Computed values

## tetrataenite (NiFe), ε = -3% along [110], all other strain components zero
DFT (PBE) results
remark: without LO-TO splitting
highest zone-center phonon: 313 cm-1

## copper thiogallate (CuGaS2) (R-3m, no. 166), -3% biaxial strain parallel to (0001)
revTPSS results
density of states within about 0.2 eV of the Fermi level: 0.339 states/eV per atom
mean Fermi velocity: 3.956 10⁵ m/s

## Cd4HgS5 (Imm2), +3% biaxial strain in the (001) plane, other dimensions held
Stillinger-Weber (force field) results
lowest optical phonon at the zone centre (negative if imaginary): 65.02 cm⁻¹

## magnesium indium gallium oxide Mg2InGa3O8 (R-3m, no. 166), -1.6% biaxial strain parallel to (0001)
DFT (r2SCAN) results
electron effective mass: 0.30 m_e

## ordered Ga0.8Al0.2As (R3m, no. 160), in the unit cell of Ga4AlP5
DFT (PBE) results
mean distance to the nearest neighbour: 2.383 Å
mean distance from the As site to its 4 nearest neighbours: 2.384 Å

## ordered Zr0.5Hf0.5O2 (P2/c, no. 13)
hybrid DFT (HSE06) results
calculated band gap: 5.76 eV

## InAl3NAs3 (Cm), +3% biaxial strain in the (001) plane, other dimensions held
DFT (PBEsol) results
mean distance to the nearest neighbour: 2.206 Å
shortest distance from As to its first shell of neighbours: 2.481 Å
longest distance from As to its first shell of neighbours: 2.703 Å

## rubidium lithium tantalum oxide RbLiTa2O6 (R32, no. 155)
optB88-vdW results
remark: doubtful: it includes the strain energy of another functional's geometry
formation energy: -2.90 eV/atom

## Sr2TiSnO6 (P4/mmm), at 9 GPa
rSCAN results
calculated band gap: 3.48 eV

## strontium calcium titanium oxide SrCaTi2O6 (Pmm2, no. 25)
DFT (PBEsol) results
density: 4.515 g/cm³
mean distance to the nearest neighbour: 2.021 Å
lattice constant a: 3.862 Å
lattice constant b: 7.718 Å
lattice constant c: 3.942 Å
mean distance from the Sr site to its 12 nearest neighbours: 2.766 Å

## InGaSeTe (Fmmm), +0.75% uniaxial strain along [010]
DFT (PBEsol) results
lattice constant a: 6.506 Å
lattice constant b: 11.42 Å
lattice constant c: 11.58 Å
density: 6.036 g/cm³
mean distance to the nearest neighbour: 2.699 Å
shortest distance from Ga to its first shell of neighbours: 2.448 Å

## Sc4InAlN6 (C2/m), +2% uniaxial strain along [001]
DFT (PBE) results
lattice constant a: 16.35 Å
lattice constant b: 3.168 Å
lattice constant c: 5.631 Å
density: 4.926 g/cm³
mean distance to the nearest neighbour: 2.200 Å
shortest distance from Sc to its first shell of neighbours: 2.180 Å

## Zr2SSe3 (P-3m1), P-3m1 order with 25% unlike pairs
GFN1-xTB (tight binding) results
remark: doubtful: it relaxed to a cell whose proportions differ from the given one's by over 8%
shear modulus (Hill average): 16.19 GPa
Young's modulus (Hill average): 42.98 GPa
highest zone-centre vibration of the computed cell: 254.8 cm⁻¹
energy relative to the P3m1 order: -0.203 meV/atom

## MoNb2CN2 (P-6m2)
DFT (PBEsol) results
density: 8.427 g/cm³
mean distance to the nearest neighbour: 2.185 Å
lattice constant a: 2.932 Å
lattice constant c: 8.519 Å
mean distance from the Mo site to its 6 nearest neighbours: 2.160 Å

## rubidium thallium tin fluoride RbTlSnF6 (P3m1, no. 156)
DFT (PBEsol) results
formation energy: -2.52 eV/atom

## ordered Mg0.25Zn0.75O (P3m1, no. 156), +1.2% biaxial strain parallel to (11-20)
rigid-ion Morse (force field) results
energy relative to the unstrained cell: 1.626 meV/atom
mean in-plane stress, positive in tension: 1.908 GPa

## marcasite-type ruthenium diarsenide
DFT (PBEsol) results
electron effective mass: 0.73 m_e

## intermetallic Fe4Co3Pt (Cmmm, no. 65), +2% uniaxial strain parallel to [010]
DFT (PBE) results
lattice constant a: 5.776 Å
lattice constant b: 11.84 Å
lattice constant c: 2.848 Å
density: 10.15 g/cm³
mean distance to the nearest neighbour: 2.481 Å
shortest distance from Co to its first shell of neighbours: 2.454 Å

## lead monoselenide (PbSe) (Pm-3m, no. 221)
rev-vdW-DF2 results
density: 8.990 g/cm³
mean distance to the nearest neighbour: 3.250 Å
lattice constant a: 3.753 Å
shortest distance from Pb to another atom: 3.250 Å
expt.: PbSe (NaCl type, Fm-3m): density = 8.273 g/cm³ (X-ray density from lattice constant)

## AlBN2 (Pmm2, no. 25)
r2SCAN+rVV10 results
longest distance from N to its first shell of neighbours: 1.556 Å

## In8P3As2Sb3 (P3m1, no. 156)
DFT (PBE) results
formation energy: -0.14 eV/atom

## tetratantalum hafnium pentacarbide (HfTa4C5) (Immm, no. 71), -1% uniaxial strain parallel to [001]
MACE-MPA-0 (machine-learned potential) results
volume: 11.3 Å³/atom

## tantalum monoarsenide (TaAs) (I4_1md, no. 109)
DFT (PBEsol) results
bulk modulus: 191 GPa

## Pt3Se4Te2 (P-3m1, no. 164)
SCAN results
remark: doubtful
density of states within about 0.2 eV of the Fermi level: 0.230 states/eV per atom